Calculated properties

Zn incorporated on the Al sublattice (Zn_Al) in sapphire (Al2O3) (charge +1, spin 1, about C3 symmetry, nucleus: Al with 6 O at 1.84 to 1.98 Å, 1.9 Å from the atom with the most spin, mean of 3 alike) was studied in HSE (remark: the isotropic part lacks core polarization), where its isotropic ²⁷Al hyperfine coupling a equals -6.70 MHz and its axial ²⁷Al hyperfine coupling b (A∥ = a + 2b) equals 0.63 MHz.
O on N's site next to a vacancy of Al in wurtzite AlN (space group P63mc) (charge +1, spin 3/2, about Cs symmetry, nucleus: Al with 4 N at 1.87 to 1.89 Å, 1.89 Å from the atom with the most spin, mean of 2 alike) was studied in HSE (remark: a state with opposed spins is lower; the ground state is unsure; the isotropic part lacks core polarization), where its isotropic ²⁷Al hyperfine coupling a equals -9.80 MHz and its axial ²⁷Al hyperfine coupling b (A∥ = a + 2b) equals 0.30 MHz.